We ran SevenNet-0 (machine-learned potential) on tetragonal KRbBr2F2 (I4mm, tetragonal) and found that its volume is 27.2 Å³ per atom. When orthorhombic In4GaSb3Te3 (Pmm2, orthorhombic) is calculated with PET-OMat-S (machine-learned potential), the shear modulus (Hill average) is 13.27 GPa, the Young's modulus (Hill average) is 33.65 GPa, the highest zone-centre vibration of the computed cell is 197.1 cm⁻¹, the energy of mixing from Ga5Sb3Te3 and In5Sb3Te3 in the Pmm2 structure is -1.725 meV/atom, the Poisson's ratio (Hill average) is 0.268 and the longitudinal speed of sound in a polycrystal is 2.811 km/s. When tetragonal LaCu2Zn2 (I4/mmm, tetragonal) (ε_biax = +3% in the (110) plane) is calculated with DFT-HSE06, the volume is 19.2 Å³ per atom. We ran optB88-vdW on monoclinic Ba3Hf2TiP6 (C2/m, monoclinic) and found that its volume is 24.1 Å³ per atom. When SnGe (Pmna) (-1% uniaxial strain along [010]) is calculated with GFN1-xTB (tight binding), the volume is 28.2 Å³ per atom. When rhombohedral BaCaTe2 (R-3m, rhombohedral) is calculated with DFT-HSE06, the calculated smallest direct gap is 2.975 eV. We ran PET-MAD-S 1.6+D3(BJ) (machine-learned potential) on orthorhombic SO2 (P212121, orthorhombic) (strained +1.5% in shear between [001] and [010]) and found that its lowest optical phonon at the zone centre (negative if imaginary) is 50.89 cm⁻¹. We ran r2SCAN0 on rhombohedral BeZn3STe3 (R3m, rhombohedral) and found that its calculated band gap is 3.06 eV. When rhombohedral SrAuNiZn (R3m, rhombohedral) is calculated with MACE-MPA-0 (machine-learned potential) (remark: without LO-TO splitting), the highest zone-center phonon is 174 cm⁻¹. We ran SCAN on tetragonal Ti3MnFe2 (P4/mmm, tetragonal) (under 8 GPa) and found that its calculated band gap is 0.00 eV. We ran DFT-PBEsol on orthorhombic Ga2SeTe2 (Imm2, orthorhombic) and found that its formation energy is -0.36 eV per atom. When zinc-blende InSb (+1.2% [001] uniaxial strain) is calculated with DFT-r2SCAN, the energy relative to the unstrained cell is 0.587 meV/atom and the uniaxial stress, positive in tension is 0.460 GPa. When trigonal B2Ga4As3Sb3 (P3m1, trigonal) is calculated with DFT-PBEsol, the elastic constant C44 is 36.44 GPa, the Poisson's ratio (Hill average) is 0.293, the Vickers hardness (empirical estimate) is 4.869 GPa, the longitudinal speed of sound in a polycrystal is 4.469 km/s, the transverse speed of sound in a polycrystal is 2.420 km/s and the elastic Debye temperature is 285.3 K. We ran DFT-r2SCAN on cubic ScNi5 (F-43m, cubic) and found that its density of states within about 0.2 eV of the Fermi level is 1.301 states/eV per atom. We ran DFT-PBEsol on MgCdZn2Te4 (R3m) and found that its formation energy is -0.48 eV per atom. When orthorhombic TiGeO4 (Cmmm, orthorhombic) is calculated with DFT-HSE06, the formation energy is -2.48 eV per atom. When rhombohedral GeSi3 (R3m, rhombohedral) is calculated with M06-SX, the calculated band gap is 0.94 eV. When trigonal MoSiGe (P3212, trigonal) is calculated with MS0, the calculated band gap is 0.23 eV. When trigonal LaGa2Si2 (P-3m1, trigonal) is calculated with PET-OMat-S (machine-learned potential) (remark: without LO-TO splitting), the highest zone-center phonon is 284 cm⁻¹. We ran r2SCAN+D3(BJ) on rhombohedral In3GaSe2S2 (R3m, rhombohedral) (+3% [11-20] uniaxial strain) and found that its lowest optical phonon at the zone centre (negative if imaginary) is 17.90 cm⁻¹. We ran DFT-PBEsol on tetragonal SrAuGe3 (I4mm, tetragonal) and found that its lowest optical phonon at the zone centre (negative if imaginary) is 69.78 cm⁻¹. We ran WC on trigonal MgYAlGe2 (P3m1, trigonal) and found that its volume is 21.3 Å³ per atom. We ran optPBE-vdW on tetragonal Rb5AuI4 (I4/mmm, tetragonal) (ε_biax = +1.5% in the (001) plane) and found that its volume is 51.1 Å³ per atom. We ran r2SCAN+D3(BJ) on rhombohedral NaScBi2O6 (R3, rhombohedral) (remark: doubtful) and found that its mean electronic relative permittivity is 5.836 and its long-wavelength refractive index (mean over directions) is 2.416. We ran DFT-PBEsol on orthorhombic ScGe2 (Cmcm, orthorhombic) (biaxially strained by +2% in the (001) plane, cell otherwise fixed) (remark: without LO-TO splitting) and found that its highest zone-center phonon is 261 cm⁻¹. When tetragonal In3P2Sb (P-4m2, tetragonal) is calculated with DFT-PBEsol, the volume is 28.2 Å³ per atom. We ran DFT-PBEsol on monoclinic Ga4AlInN4SbP (Cm, monoclinic) and found that its density of states within about 0.4 eV of the Fermi level is 0.192 states/eV per atom and its highest zone-centre vibration of the computed cell is 638.5 cm⁻¹. When cubic RhIr7 (Fm-3m, cubic) is calculated with MS2, the volume is 13.9 Å³ per atom. We ran PBEsol+SOC on cubic NaAg3TiS4 (P-43m, cubic) and found that its electron effective mass is 0.55 electron masses. When tetragonal Mg8Cu2AlZn (P422, tetragonal) (-1% [001] uniaxial strain) is calculated with DFT-r2SCAN, the density of states within about 0.4 eV of the Fermi level is 0.344 states/eV per atom, the energy relative to the unstrained cell is 0.716 meV/atom and the uniaxial stress, positive in tension is -0.931 GPa. When monoclinic Sc3Hf2ZrP6 (C2/m, monoclinic) is calculated with DFT-PBEsol, the volume is 17.8 Å³ per atom. We ran rVV10 on trigonal AlSnTe3 (P-31m, trigonal) (ε_biax = +2% in the (0001) plane) and found that its volume is 34.1 Å³ per atom.